According to DFT (r2SCAN), tetragonal PdSb2O6 (P42/mnm) has an atomic volume of 11.9 Å³/atom.
At the DFT (r2SCAN) level, monoclinic V4SnO12 (C2) shows an atomic volume of 14.7 Å³/atom.